DFT results

According to detailed balance with unit sticking on rev-vdW-DF2, SiH$_{2}$Cl$_{2}$(ads) on Mo$_{5}$Si$_{3}$(110) with Si termination (remark: this method missed its lab check on binding energies) has a log10 k$_{des}$ (s⁻¹) at 200 °C of 2.3, a log10 k$_{des}$ (s⁻¹) at 300 °C of 4.8 and a log10 k$_{des}$ (s⁻¹) at 400 °C of 6.5. At the detailed balance with unit sticking on rev-vdW-DF2 level, Al(Me-amd)(C2H5)2 adsorbed on Al/Ni-terminated NiAl(110) (Me-amd: N,N'-dimethylacetamidinate) (remark: this method missed its lab check on binding energies) shows a log10 k$_{des}$ (s⁻¹) at 200 °C of 6.8, a log10 k$_{des}$ (s⁻¹) at 300 °C of 9.3 and a log10 k$_{des}$ (s⁻¹) at 400 °C of 11.1. According to detailed balance with unit sticking on RPBE//rev-vdW-DF2, BHBr$_{2}$* on Mo(111) (remark: the same calculation in rev-vdW-DF2 missed its lab check on binding energies) has a log10 k$_{des}$ (s⁻¹) at 200 °C of -3.8, a log10 k$_{des}$ (s⁻¹) at 300 °C of -0.3 and a log10 k$_{des}$ (s⁻¹) at 400 °C of 2.2. At the detailed balance with unit sticking on rev-vdW-DF2 level, adsorbed cyclo[CH$_{2}$CH$_{2}$CH$_{2}$CHCH] on the Si-terminated TaSi$_{2}$(10$\bar{1}$2) surface (remark: this method missed its lab check on binding energies) shows a log10 k$_{des}$ (s⁻¹) at 200 °C of 7.5, a log10 k$_{des}$ (s⁻¹) at 300 °C of 9.3 and a log10 k$_{des}$ (s⁻¹) at 400 °C of 10.6. At the detailed balance with unit sticking on optB88-vdW//rev-vdW-DF2 level, CH$_{3}$CN adsorbed on the Co/Si-terminated CoSi(100) surface (remark: the same calculation in rev-vdW-DF2 missed its lab check on binding energies) shows a log10 k$_{des}$ (s⁻¹) at 200 °C of 3.7, a log10 k$_{des}$ (s⁻¹) at 300 °C of 5.9 and a log10 k$_{des}$ (s⁻¹) at 400 °C of 7.4. At the detailed balance with unit sticking on RPBE//rev-vdW-DF2 level, CH3I adsorbed on Al/Rh-terminated RhAl(110) (remark: the same calculation in rev-vdW-DF2 missed its lab check on binding energies) shows a log10 k$_{des}$ (s⁻¹) at 200 °C of 12.9, a log10 k$_{des}$ (s⁻¹) at 300 °C of 13.2 and a log10 k$_{des}$ (s⁻¹) at 400 °C of 13.4. According to detailed balance with unit sticking on rev-vdW-DF2, CH$_{3}$CCH adsorbed on the Co/Si-terminated CoSi$_{2}$(110) surface (remark: this method missed its lab check on binding energies) has a log10 k$_{des}$ (s⁻¹) at 200 °C of -8.2, a log10 k$_{des}$ (s⁻¹) at 300 °C of -3.6 and a log10 k$_{des}$ (s⁻¹) at 400 °C of -0.5. According to detailed balance with unit sticking on r²SCAN+rVV10//rev-vdW-DF2, I2 adsorbed on Si-terminated tetragonal MoSi2(112) (remark: the same calculation in rev-vdW-DF2 missed its lab check on binding energies) has a log10 k$_{des}$ (s⁻¹) at 200 °C of 1.3, a log10 k$_{des}$ (s⁻¹) at 300 °C of 3.7 and a log10 k$_{des}$ (s⁻¹) at 400 °C of 5.4. At the detailed balance with unit sticking on rev-vdW-DF2 level, Al(CH3CH(CH2)CH3)2(N(CH3)2) adsorbed on Al-terminated γ-TiAl(110) (remark: this method missed its lab check on binding energies) shows a log10 k$_{des}$ (s⁻¹) at 200 °C of 0.6, a log10 k$_{des}$ (s⁻¹) at 300 °C of 4.0 and a log10 k$_{des}$ (s⁻¹) at 400 °C of 6.3. At the detailed balance with unit sticking on optB88-vdW//rev-vdW-DF2 level, SiCl$_{3}$OC(CH$_{3}$)(CHC(CH$_{3}$)(O))* on Si-terminated IrSi(011) (b < a < c setting) (remark: the same calculation in rev-vdW-DF2 missed its lab check on binding energies; a lower, chelated state may have been missed) shows a log10 k$_{des}$ (s⁻¹) at 200 °C of -5.1, a log10 k$_{des}$ (s⁻¹) at 300 °C of -0.9 and a log10 k$_{des}$ (s⁻¹) at 400 °C of 2.1. At the detailed balance with unit sticking on optB88-vdW//rev-vdW-DF2 level, AlCl3 on the (110) surface of tungsten (remark: the same calculation in rev-vdW-DF2 missed its lab check on binding energies; some starts fell apart, so it may be short-lived) shows a log10 k$_{des}$ (s⁻¹) at 200 °C of -8.8, a log10 k$_{des}$ (s⁻¹) at 300 °C of -4.5 and a log10 k$_{des}$ (s⁻¹) at 400 °C of -1.5. At the detailed balance with unit sticking on rev-vdW-DF2 level, Al(Me-amd)(CH3)2 adsorbed on Al-terminated θ-CuAl2(001) (Me-amd: N,N'-dimethylacetamidinate) (remark: this method missed its lab check on binding energies; some starts fell apart, so it may be short-lived) shows a log10 k$_{des}$ (s⁻¹) at 200 °C of 3.3, a log10 k$_{des}$ (s⁻¹) at 300 °C of 6.5 and a log10 k$_{des}$ (s⁻¹) at 400 °C of 8.7. At the detailed balance with unit sticking on r²SCAN+rVV10//rev-vdW-DF2 level, SiBr$_{2}$(ads) on NbSi$_{2}$(10$\bar{1}$2) with Si termination (remark: the same calculation in rev-vdW-DF2 missed its lab check on binding energies) shows a log10 k$_{des}$ (s⁻¹) at 200 °C of -7.4, a log10 k$_{des}$ (s⁻¹) at 300 °C of -3.2 and a log10 k$_{des}$ (s⁻¹) at 400 °C of -0.3. According to detailed balance with unit sticking on r²SCAN+rVV10//rev-vdW-DF2, CO$_{2}$ adsorbate on PtSi(011) with Si termination, indexed with axes b < a < c (remark: the same calculation in rev-vdW-DF2 missed its lab check on binding energies) has a log10 k$_{des}$ (s⁻¹) at 200 °C of 8.7, a log10 k$_{des}$ (s⁻¹) at 300 °C of 10.0 and a log10 k$_{des}$ (s⁻¹) at 400 °C of 10.8. At the detailed balance with unit sticking on rev-vdW-DF2 level, cyclo[C(CH2CH3)CH2CH2CHCHCH] adsorbed on Ru(0001) (remark: this method missed its lab check on binding energies) shows a log10 k$_{des}$ (s⁻¹) at 200 °C of -8.6, a log10 k$_{des}$ (s⁻¹) at 300 °C of -3.8 and a log10 k$_{des}$ (s⁻¹) at 400 °C of -0.5. According to detailed balance with unit sticking on optB88-vdW//rev-vdW-DF2, C$_{2}$H$_{6}$* on Ir(111) (remark: the same calculation in rev-vdW-DF2 missed its lab check on binding energies) has a log10 k$_{des}$ (s⁻¹) at 200 °C of 11.0, a log10 k$_{des}$ (s⁻¹) at 300 °C of 11.5 and a log10 k$_{des}$ (s⁻¹) at 400 °C of 11.8. According to detailed balance with unit sticking on optB88-vdW//rev-vdW-DF2, SiI$_{3}$CH$_{2}$CHCH$_{2}$ adsorbed on the Ni/Si-terminated NiSi(111) surface (remark: the same calculation in rev-vdW-DF2 missed its lab check on binding energies) has a log10 k$_{des}$ (s⁻¹) at 200 °C of -0.6, a log10 k$_{des}$ (s⁻¹) at 300 °C of 3.0 and a log10 k$_{des}$ (s⁻¹) at 400 °C of 5.5. According to detailed balance with unit sticking on r²SCAN+rVV10//rev-vdW-DF2, AlHCl2 adsorbed on Rh(111) (remark: the same calculation in rev-vdW-DF2 missed its lab check on binding energies; the slab's lower magnetic state isn't used) has a log10 k$_{des}$ (s⁻¹) at 200 °C of -18.1, a log10 k$_{des}$ (s⁻¹) at 300 °C of -12.1 and a log10 k$_{des}$ (s⁻¹) at 400 °C of -7.9. According to detailed balance with unit sticking on optB88-vdW//rev-vdW-DF2, cyclopentadiene (C5H6) on the mixed Al/Ir termination of IrAl(110) (remark: the same calculation in rev-vdW-DF2 missed its lab check on binding energies) has a log10 k$_{des}$ (s⁻¹) at 200 °C of -0.6, a log10 k$_{des}$ (s⁻¹) at 300 °C of 2.7 and a log10 k$_{des}$ (s⁻¹) at 400 °C of 5.0. According to detailed balance with unit sticking on r²SCAN+rVV10//rev-vdW-DF2, MoF$_{4}$(ads) on Mo$_{3}$Si(110) with Si termination (remark: the same calculation in rev-vdW-DF2 missed its lab check on binding energies; a bond is so stretched that an adsorbate may be little more than its pieces) has a log10 k$_{des}$ (s⁻¹) at 200 °C of -15.5, a log10 k$_{des}$ (s⁻¹) at 300 °C of -9.5 and a log10 k$_{des}$ (s⁻¹) at 400 °C of -5.3. At the detailed balance with unit sticking on r²SCAN+rVV10//rev-vdW-DF2 level, N$_{2}$ adsorbed on Ru/Si-terminated CsCl-type RuSi(110) (remark: the same calculation in rev-vdW-DF2 missed its lab check on binding energies) shows a log10 k$_{des}$ (s⁻¹) at 200 °C of 9.7, a log10 k$_{des}$ (s⁻¹) at 300 °C of 10.6 and a log10 k$_{des}$ (s⁻¹) at 400 °C of 11.2. According to detailed balance with unit sticking on optB88-vdW//rev-vdW-DF2, CH3NCCH2 adsorbed on Al-terminated RuAl(100) (remark: the same calculation in rev-vdW-DF2 missed its lab check on binding energies) has a log10 k$_{des}$ (s⁻¹) at 200 °C of -7.9, a log10 k$_{des}$ (s⁻¹) at 300 °C of -3.3 and a log10 k$_{des}$ (s⁻¹) at 400 °C of 0.0. According to detailed balance with unit sticking on r²SCAN+rVV10//rev-vdW-DF2, H$_{2}$O$_{2}$* on Cu(111) (remark: the same calculation in rev-vdW-DF2 missed its lab check on binding energies) has a log10 k$_{des}$ (s⁻¹) at 200 °C of 9.7, a log10 k$_{des}$ (s⁻¹) at 300 °C of 10.6 and a log10 k$_{des}$ (s⁻¹) at 400 °C of 11.2. According to detailed balance with unit sticking on rev-vdW-DF2, Al(C2H5)2(EtCp) adsorbed on Al/Co-terminated CoAl(110) (remark: this method missed its lab check on binding energies) has a log10 k$_{des}$ (s⁻¹) at 200 °C of -11.5, a log10 k$_{des}$ (s⁻¹) at 300 °C of -5.8 and a log10 k$_{des}$ (s⁻¹) at 400 °C of -1.8.